Relaxed structures from a DFT study of Cr on Al's site at the threading mixed (a+c) dislocation in AlN (P63mc)

They can include metastable forms and reference structures, such as a clean host or a free molecule. Learned potentials proposed many of the starting structures, and made any amorphous part.

The defect in the dipole's cell (Al335CrN336, charge -1, net moment 4 μB), relaxed in r2SCAN:
672
Lattice="18.421 -18.8895 1.8583 18.7425 18.8895 -2.6399 0 0 9.9566" pbc="T T T"
N 16.717 11.741 -1.463
N 22.894 11.657 -1.543
Al 27.489 7.233 -1.405
N 19.834 11.699 -1.42
Al 25.938 9.852 -1.267
N 21.562 14.377 -1.273
N 15.354 14.493 -1.306
N 18.484 14.421 -1.227
Al 24.434 7.208 -1.081
Al 13.504 9.943 -1.149
Al 26.068 4.578 -1.048
Al 15.112 7.205 -0.997
Al 22.874 9.872 -0.998
Al 24.461 12.519 -1.016
N 20.39 17.099 -0.965
Al 18.259 7.216 -0.883
Al 21.366 7.203 -0.911
Al 16.655 9.923 -0.936
Al 19.785 9.897 -0.888
Al 15.148 12.654 -0.913
N 17.308 17.158 -0.949
Al 27.883 2.026 -0.783
Al 16.835 4.516 -0.798
Al 19.958 4.519 -0.771
Al 23.036 4.519 -0.846
Al 18.3 12.602 -0.784
Al 21.405 12.57 -0.817
Al 31.388 1.275 -0.689
Al 24.843 1.847 -0.686
Al 29.59 -0.501 -0.561
Al 34.494 1.006 -0.635
Al 18.681 1.819 -0.581
Al 21.768 1.817 -0.61
Al 16.961 15.333 -0.575
Al 20.072 15.284 -0.564
Al 26.671 -0.815 -0.419
N 31.876 4.685 -0.289
Al 18.898 18.01 -0.264
Al 9.44 0.451 -0.07
Al 33.415 3.714 -0.089
N 7.094 4.409 -0.014
N 30.538 -4.282 0.074
Al 28.697 -3.487 0.055
Al 6.55 0.774 0.057
Al 3.493 0.865 0.067
Al 13.18 -3.684 0.238
N 28.99 4.633 0.337
N 8.834 7.09 0.302
Al 5.429 3.534 0.39
N 10.403 9.897 0.449
Al 30.394 -6.141 0.537
N 10.377 4.264 0.484
N 27.442 7.246 0.475
N 8.72 -4.671 0.637
Al 8.62 3.432 0.604
N 25.899 9.879 0.618
Al 11.768 -6.376 0.713
Al 30.562 3.852 0.745
Al 7.194 6.204 0.701
N 11.966 7.11 0.655
N 7.173 -7.279 0.795
N 26.055 4.558 0.833
N 24.414 7.21 0.806
N 13.524 9.936 0.77
N 32.648 -1.567 0.925
Al 29.022 6.391 0.894
N 15.128 7.191 0.916
N 22.851 9.888 0.894
N 24.412 12.558 0.871
Al 10.257 -9.024 0.981
Al 10.274 -3.88 1.004
Al 32.209 -3.432 1.048
N 13.678 4.409 0.966
N 23.043 4.508 1.046
Al 10.364 6.124 1.044
N 18.269 7.21 1.021
N 21.365 7.202 0.985
Al 27.473 9.002 1.044
N 16.664 9.928 0.973
N 19.779 9.906 1.012
N 15.152 12.67 0.997
N 27.928 1.951 1.101
N 16.855 4.495 1.11
N 19.973 4.507 1.129
N 18.285 12.622 1.12
N 21.373 12.597 1.079
Al 8.745 -6.419 1.207
N 5.823 -4.579 1.171
N 31.4 1.416 1.209
N 24.864 1.824 1.212
Al 11.937 8.973 1.197
N 29.56 -0.543 1.317
N 34.493 1.043 1.27
N 12.5 1.609 1.33
N 15.605 1.762 1.314
N 18.7 1.801 1.321
N 21.787 1.802 1.291
Al 25.983 6.343 1.309
N 20.02 15.32 1.335
N 16.911 15.36 1.328
Al 27.627 3.741 1.389
Al 13.556 6.26 1.42
Al 24.408 8.983 1.373
Al 13.508 11.782 1.37
N 7.793 -1.973 1.502
N 20.522 -0.908 1.525
N 23.602 -0.901 1.5
N 26.663 -0.84 1.474
Al 12.159 3.44 1.542
Al 22.927 6.305 1.543
Al 15.073 9.026 1.465
Al 22.908 11.651 1.545
N 4.725 -1.839 1.61
N 11.318 -1.335 1.635
N 14.351 -0.996 1.636
N 17.438 -0.919 1.567
Al 34.259 -0.798 1.62
Al 24.615 3.63 1.634
Al 16.713 6.317 1.599
Al 19.837 6.313 1.635
Al 18.217 9.017 1.588
Al 21.33 8.991 1.557
Al 16.684 11.734 1.612
N 18.851 18.051 1.634
N 22.322 -14.391 1.713
N 19.209 -14.336 1.73
Al 7.383 -3.754 1.732
N 22.337 -3.619 1.721
Al 31.318 -0.516 1.74
Al 15.321 3.584 1.718
Al 21.549 3.611 1.748
Al 19.824 11.689 1.659
Al 15.235 14.473 1.704
N 19.241 -3.614 1.75
N 25.462 -3.596 1.764
N 9.412 0.481 1.793
Al 18.45 3.614 1.774
N 33.39 3.791 1.782
Al 18.438 14.396 1.838
Al 21.54 14.356 1.809
N 16.156 -14.263 1.889
N 20.932 -11.687 1.873
N 24.078 -11.741 1.93
N 22.547 -9.023 1.931
N 20.937 -6.318 1.871
N 24.06 -6.326 1.902
N 16.173 -3.634 1.865
N 6.557 0.813 1.947
Al 23.371 0.914 1.925
Al 26.466 0.987 1.857
Al 29.551 1.342 1.886
Al 18.837 -17.976 1.952
N 17.837 -11.642 1.975
N 19.43 -8.991 1.959
N 25.69 -9.036 2.049
N 17.842 -6.308 1.962
Al 4.393 -3.648 1.986
N 28.646 -3.489 1.951
Al 14.127 0.834 2.011
N 3.509 0.894 1.966
Al 17.197 0.898 1.989
Al 20.282 0.905 1.968
Al 33.027 2.01 2.027
N 16.344 -8.978 2.134
N 27.21 -6.278 2.068
N 13.153 -3.76 2.105
Al 17.271 17.12 2.12
Al 20.356 17.072 2.108
Al 20.731 -15.298 2.217
N 14.779 -6.341 2.188
Al 19.018 -1.803 2.204
Al 22.103 -1.802 2.171
Al 25.195 -1.77 2.168
Al 28.287 -1.647 2.15
Al 11.172 0.521 2.179
Al 17.665 -15.253 2.299
N 14.771 -11.604 2.253
Al 15.947 -1.824 2.283
Al 9.484 -1.486 2.335
Al 6.34 -1.022 2.283
Al 3.238 -0.927 2.341
N 5.449 3.567 2.297
Al 22.473 -12.619 2.425
N 30.405 -6.189 2.445
Al 20.813 -4.507 2.37
Al 23.93 -4.5 2.38
Al 12.899 -1.97 2.398
Al 19.374 -12.58 2.453
Al 20.984 -9.903 2.511
N 13.268 -8.973 2.454
Al 19.406 -7.199 2.523
Al 22.507 -7.213 2.488
Al 17.741 -4.506 2.453
Al 27.095 -4.426 2.499
N 8.631 3.432 2.493
N 30.425 3.727 2.517
Al 16.32 -12.533 2.647
Al 17.902 -9.878 2.621
Al 24.105 -9.932 2.552
Al 25.647 -7.2 2.587
N 11.717 -6.345 2.592
N 7.219 6.217 2.61
N 11.727 -11.598 2.675
Al 27.245 -9.952 2.746
Al 16.347 -7.202 2.695
Al 14.72 -4.552 2.656
Al 8.189 1.591 2.651
Al 5.106 1.739 2.659
Al 2.022 1.799 2.664
Al 28.797 -7.134 2.847
N 10.147 -3.665 2.775
Al 31.964 4.617 2.822
N 28.959 6.363 2.775
Al 14.842 -9.854 2.885
N 10.206 -8.998 2.862
N 27.425 8.98 2.928
Al 13.298 -12.483 3.048
Al 13.298 -7.21 3.015
Al 30.397 -4.335 3.005
N 32.153 -3.437 2.963
Al 7.096 4.371 3.049
N 10.418 6.12 2.967
N 8.69 -6.365 3.086
Al 11.706 -4.557 3.107
N 11.971 8.957 3.114
N 25.929 6.314 3.195
Al 11.789 -9.857 3.272
N 27.526 3.676 3.254
N 13.585 6.242 3.33
N 24.37 8.968 3.262
N 13.54 11.799 3.283
N 12.143 3.447 3.435
N 22.887 6.283 3.438
Al 8.804 7.083 3.363
N 15.094 9.023 3.375
N 22.893 11.657 3.435
Al 10.264 -7.252 3.455
N 34.215 -0.769 3.509
N 24.549 3.594 3.526
Al 29.098 4.615 3.457
N 16.71 6.302 3.505
N 19.814 6.297 3.535
N 18.217 9.018 3.491
N 21.312 8.985 3.453
Al 10.368 9.904 3.518
N 16.7 11.758 3.521
N 7.284 -3.669 3.598
N 31.292 -0.526 3.61
N 15.3 3.561 3.625
N 21.5 3.581 3.647
Al 10.423 4.298 3.57
Al 27.489 7.232 3.573
N 19.829 11.701 3.558
N 15.312 14.543 3.646
N 18.416 3.589 3.678
Al 11.949 7.131 3.716
Al 25.938 9.852 3.711
N 18.479 14.425 3.742
N 21.561 14.377 3.704
Al 8.837 -4.629 3.755
N 23.317 0.879 3.826
N 26.413 0.953 3.758
N 29.513 1.308 3.772
Al 13.494 9.958 3.833
N 18.85 -17.947 3.854
Al 7.219 -7.262 3.892
N 4.326 -3.602 3.878
N 14.1 0.799 3.907
N 17.16 0.864 3.889
N 20.235 0.873 3.869
N 33.015 2.051 3.905
Al 26.067 4.578 3.93
Al 24.434 7.208 3.898
N 28.23 -1.681 4.039
Al 32.606 -1.686 3.969
Al 13.656 4.456 4.027
Al 15.11 7.211 3.981
Al 16.647 9.933 4.042
Al 22.873 9.872 3.98
Al 24.46 12.519 3.962
N 20.388 17.101 4.011
N 17.305 17.169 4.027
N 20.746 -15.272 4.119
N 18.973 -1.836 4.104
N 22.055 -1.835 4.072
N 25.146 -1.804 4.069
N 11.153 0.551 4.054
Al 23.035 4.52 4.132
Al 18.256 7.22 4.095
Al 21.365 7.204 4.067
Al 19.783 9.899 4.09
Al 15.122 12.684 4.06
N 17.668 -15.224 4.194
N 15.904 -1.864 4.179
N 9.427 -1.383 4.237
N 6.283 -0.968 4.185
N 3.184 -0.881 4.241
Al 27.881 2.023 4.19
Al 16.834 4.518 4.18
Al 19.956 4.52 4.207
Al 18.296 12.607 4.195
Al 21.403 12.571 4.161
N 19.372 -12.562 4.35
N 22.483 -12.599 4.328
Al 5.833 -4.601 4.268
N 17.694 -4.535 4.346
N 20.773 -4.532 4.27
N 23.889 -4.526 4.285
N 12.879 -2.025 4.277
Al 34.471 0.979 4.329
Al 31.381 1.251 4.28
Al 24.839 1.849 4.291
N 20.974 -9.898 4.411
N 19.376 -7.209 4.419
N 22.488 -7.224 4.391
N 27.033 -4.469 4.395
Al 29.563 -0.51 4.429
Al 12.501 1.677 4.4
Al 15.589 1.794 4.388
Al 18.679 1.82 4.397
Al 21.765 1.819 4.369
Al 16.981 15.345 4.404
Al 20.074 15.286 4.412
N 16.304 -12.509 4.532
N 17.879 -9.871 4.513
N 24.109 -9.933 4.459
N 25.638 -7.222 4.497
N 14.656 -4.588 4.54
N 8.138 1.652 4.542
Al 17.362 -17.036 4.578
N 16.302 -7.215 4.584
Al 7.739 -2.047 4.6
Al 17.422 -0.894 4.645
Al 20.502 -0.891 4.603
Al 23.581 -0.882 4.58
Al 26.646 -0.806 4.559
N 1.979 1.841 4.563
N 5.065 1.785 4.559
N 27.264 -9.973 4.661
Al 4.691 -1.871 4.687
Al 11.289 -1.214 4.73
Al 14.338 -0.953 4.712
N 31.877 4.677 4.688
Al 18.903 18.014 4.715
Al 19.243 -14.373 4.812
Al 22.342 -14.42 4.787
N 14.803 -9.858 4.771
N 28.798 -7.176 4.759
N 30.187 -4.384 4.833
Al 19.228 -3.597 4.83
Al 22.314 -3.603 4.797
Al 25.426 -3.575 4.843
N 13.256 -12.492 4.925
N 13.241 -7.237 4.899
Al 20.93 -6.306 4.949
Al 9.438 0.451 4.908
Al 33.414 3.702 4.886
Al 16.213 -14.308 4.981
Al 24.073 -11.751 4.999
Al 20.946 -11.701 4.952
Al 19.442 -8.99 5.041
Al 22.543 -9.019 5.005
Al 17.849 -6.295 5.045
Al 24.042 -6.309 4.974
N 11.621 -4.636 4.976
Al 16.173 -3.608 4.95
Al 28.561 -3.479 5.001
Al 6.548 0.774 5.035
Al 3.488 0.864 5.045
N 7.093 4.408 4.965
Al 17.872 -11.659 5.062
Al 25.672 -9.031 5.116
Al 27.178 -6.251 5.135
N 11.742 -9.877 5.153
Al 16.372 -8.977 5.224
Al 13.179 -3.684 5.216
Al 14.827 -11.627 5.348
N 10.206 -7.282 5.335
Al 14.801 -6.322 5.283
N 28.999 4.627 5.318
N 8.832 7.088 5.281
Al 5.427 3.534 5.369
N 10.394 9.892 5.434
Al 13.313 -8.987 5.549
Al 30.312 -6.126 5.518
N 10.377 4.264 5.463
N 27.445 7.244 5.453
N 8.719 -4.671 5.615
Al 8.619 3.432 5.582
N 11.967 7.111 5.634
N 25.9 9.877 5.596
Al 11.768 -6.377 5.692
Al 30.57 3.83 5.725
Al 7.193 6.203 5.68
N 13.529 9.939 5.747
Al 11.788 -11.627 5.774
N 7.172 -7.279 5.773
N 26.054 4.56 5.81
N 24.415 7.21 5.784
N 24.414 12.557 5.849
N 32.648 -1.527 5.886
N 13.678 4.409 5.944
Al 29.025 6.387 5.871
N 15.129 7.192 5.893
N 16.664 9.932 5.949
N 22.851 9.887 5.872
Al 10.257 -9.025 5.959
Al 10.274 -3.88 5.982
N 23.042 4.509 6.024
Al 10.364 6.124 6.022
N 18.268 7.211 5.999
N 21.365 7.202 5.963
Al 27.474 9 6.022
N 19.78 9.905 5.989
N 15.16 12.705 5.971
N 5.822 -4.579 6.149
N 27.923 1.956 6.075
N 16.854 4.495 6.088
N 19.973 4.507 6.107
N 18.293 12.625 6.098
N 21.376 12.596 6.057
Al 8.744 -6.42 6.185
N 34.489 1.059 6.236
N 31.393 1.44 6.177
N 24.859 1.829 6.19
Al 11.938 8.978 6.172
Al 32.397 -3.308 6.301
N 29.551 -0.522 6.304
N 12.5 1.609 6.309
N 15.605 1.762 6.293
N 18.699 1.801 6.299
N 21.785 1.803 6.269
Al 25.984 6.344 6.287
Al 13.504 11.8 6.335
N 20.041 15.322 6.312
N 16.978 15.373 6.307
Al 27.626 3.744 6.364
Al 13.556 6.261 6.398
Al 15.074 9.027 6.442
Al 24.409 8.983 6.351
N 17.319 -16.996 6.474
N 7.793 -1.973 6.48
N 17.436 -0.919 6.545
N 20.519 -0.908 6.504
N 23.595 -0.899 6.479
N 26.642 -0.817 6.451
Al 12.159 3.44 6.52
Al 22.927 6.306 6.521
Al 21.33 8.99 6.535
Al 22.91 11.65 6.523
N 4.724 -1.838 6.588
N 11.318 -1.335 6.613
N 14.351 -0.996 6.615
Al 34.274 -0.769 6.602
Al 24.614 3.634 6.613
Al 16.713 6.317 6.577
Al 19.837 6.313 6.613
Al 18.217 9.018 6.565
Al 16.685 11.737 6.583
Al 19.827 11.687 6.637
N 18.874 18.058 6.612
N 22.32 -14.392 6.691
N 19.205 -14.34 6.708
Al 7.383 -3.754 6.71
N 19.237 -3.615 6.729
N 22.327 -3.62 6.701
N 25.432 -3.596 6.749
Al 31.31 -0.494 6.721
Al 15.321 3.584 6.696
Al 21.548 3.611 6.726
N 20.934 -6.319 6.85
N 16.172 -3.635 6.844
N 28.502 -3.418 6.839
N 9.412 0.481 6.771
Al 26.46 0.999 6.837
Al 18.45 3.614 6.752
N 33.39 3.796 6.759
Al 18.474 14.395 6.825
Al 21.553 14.354 6.788
Al 15.343 14.483 6.757
Al 18.828 -17.981 6.929
N 16.153 -14.269 6.866
N 20.93 -11.689 6.852
N 24.077 -11.742 6.908
N 19.429 -8.993 6.937
N 22.545 -9.024 6.909
N 17.841 -6.309 6.94
N 24.054 -6.327 6.88
N 6.557 0.813 6.925
N 3.508 0.894 6.943
Al 20.281 0.905 6.947
Al 23.369 0.916 6.904
Al 29.546 1.357 6.868
N 17.835 -11.645 6.954
N 25.689 -9.036 7.028
N 27.201 -6.269 7.048
Al 4.393 -3.648 6.964
Al 14.127 0.834 6.989
Al 17.197 0.898 6.968
Al 33.025 2.018 7.01
N 16.343 -8.979 7.113
N 13.153 -3.76 7.083
Al 25.191 -1.768 7.145
Al 28.265 -1.632 7.116
Al 17.302 17.132 7.104
Al 20.37 17.073 7.089
Al 20.728 -15.3 7.195
N 14.77 -11.607 7.232
N 14.779 -6.342 7.167
Al 19.017 -1.803 7.183
Al 22.1 -1.803 7.15
Al 11.172 0.521 7.157
Al 17.66 -15.261 7.275
Al 20.809 -4.509 7.35
Al 15.947 -1.824 7.262
Al 9.484 -1.486 7.313
Al 6.341 -1.022 7.261
Al 3.239 -0.927 7.319
N 5.45 3.568 7.276
Al 19.373 -12.583 7.431
Al 22.472 -12.62 7.403
N 13.269 -8.974 7.432
N 30.381 -6.228 7.429
Al 17.739 -4.506 7.431
Al 23.92 -4.502 7.362
Al 12.899 -1.97 7.376
Al 20.983 -9.904 7.489
Al 24.104 -9.932 7.53
Al 19.405 -7.2 7.502
Al 22.505 -7.214 7.466
Al 27.098 -4.408 7.478
N 8.631 3.433 7.471
N 30.425 3.728 7.501
Al 16.318 -12.537 7.624
Al 17.901 -9.88 7.6
Al 25.646 -7.196 7.561
N 11.717 -6.346 7.57
Al 14.719 -4.553 7.635
Al 8.189 1.591 7.63
Al 5.106 1.74 7.637
Al 2.023 1.801 7.642
N 7.221 6.22 7.589
N 11.729 -11.6 7.653
Al 27.242 -9.954 7.726
Al 16.346 -7.203 7.674
N 10.207 -8.999 7.84
Al 28.794 -7.13 7.829
N 10.148 -3.665 7.753
Al 31.963 4.621 7.8
N 28.959 6.364 7.752
Al 14.842 -9.856 7.863
N 10.419 6.121 7.945
N 27.425 8.98 7.906
Al 13.298 -12.49 8.025
Al 13.298 -7.211 7.993
Cr 30.438 -4.201 7.971
Al 7.097 4.373 8.027
N 8.691 -6.366 8.064
Al 11.706 -4.558 8.086
N 32.399 -3.26 8.134
N 11.977 8.956 8.09
Al 11.79 -9.859 8.25
N 27.525 3.675 8.23
N 25.929 6.314 8.174
N 24.371 8.968 8.241
N 13.586 6.241 8.309
Al 8.806 7.087 8.342
N 13.573 11.773 8.255
Al 10.265 -7.253 8.433
N 12.143 3.447 8.413
Al 29.095 4.617 8.433
N 22.888 6.282 8.416
N 15.101 9.014 8.354
N 21.313 8.983 8.431
N 34.275 -0.713 8.492
N 24.551 3.593 8.505
Al 10.423 4.298 8.548
N 16.712 6.299 8.483
N 19.815 6.295 8.513
N 18.222 9.012 8.469
Al 10.382 9.913 8.493
N 7.287 -3.669 8.576
N 31.327 -0.487 8.587
N 15.301 3.56 8.603
N 21.502 3.58 8.626
Al 8.838 -4.63 8.732
N 26.421 0.951 8.741
N 18.418 3.588 8.656
Al 11.949 7.13 8.693
N 18.848 -17.943 8.831
N 20.237 0.872 8.848
N 23.322 0.878 8.805
N 29.519 1.319 8.756
Al 7.221 -7.263 8.87
N 4.333 -3.602 8.855
N 14.1 0.798 8.885
N 17.161 0.864 8.867
N 33.026 2.067 8.892
N 25.166 -1.804 9.05
N 28.27 -1.692 9.029
Al 32.688 -1.585 8.992
N 11.154 0.551 9.032
Al 13.656 4.455 9.005
N 20.746 -15.271 9.097
N 18.976 -1.836 9.082
N 22.064 -1.835 9.052
N 17.668 -15.22 9.17
Al 5.838 -4.602 9.246
N 20.782 -4.53 9.249
N 15.906 -1.864 9.158
N 9.428 -1.384 9.216
N 6.287 -0.968 9.163
N 3.193 -0.88 9.219
N 19.372 -12.56 9.328
N 22.484 -12.598 9.306
N 17.697 -4.534 9.325
N 23.915 -4.524 9.27
N 12.88 -2.025 9.255
N 20.976 -9.896 9.389
N 24.112 -9.929 9.438
N 19.379 -7.208 9.398
N 22.495 -7.222 9.37
N 27.126 -4.453 9.408
Al 12.502 1.677 9.379
Al 15.59 1.793 9.367
N 16.304 -12.507 9.51
N 17.88 -9.87 9.492
N 25.654 -7.213 9.476
N 14.658 -4.588 9.518
N 8.14 1.653 9.521
N 1.986 1.844 9.541
N 5.069 1.786 9.537
Al 17.363 -17.03 9.555
N 27.27 -9.964 9.643
N 16.303 -7.214 9.562
Al 7.742 -2.047 9.579
Al 17.424 -0.895 9.623
Al 20.507 -0.891 9.581
Al 23.593 -0.884 9.557
N 14.804 -9.857 9.749
Al 4.697 -1.871 9.665
Al 11.29 -1.214 9.708
Al 14.339 -0.953 9.691
Al 19.244 -14.371 9.79
Al 22.342 -14.419 9.765
N 28.835 -7.144 9.753
Al 19.233 -3.597 9.808
Al 22.328 -3.603 9.775
Al 25.466 -3.572 9.817
N 13.256 -12.489 9.903
Al 20.947 -11.699 9.93
N 13.241 -7.236 9.877
Al 20.934 -6.305 9.927
Al 16.175 -3.608 9.929
Al 16.213 -14.306 9.96
Al 17.872 -11.657 10.04
Al 24.074 -11.749 9.977
Al 19.443 -8.989 10.019
Al 22.545 -9.018 9.984
Al 17.851 -6.295 10.024
Al 24.051 -6.308 9.953
N 11.622 -4.636 9.954
N 11.742 -9.877 10.131
Al 25.676 -9.027 10.096
Al 27.198 -6.251 10.118
Al 16.373 -8.976 10.202
Al 14.827 -11.625 10.325
N 10.206 -7.281 10.313
Al 14.801 -6.322 10.261
Al 13.313 -8.986 10.527
Al 11.788 -11.626 10.752
N 17.334 -16.981 11.454
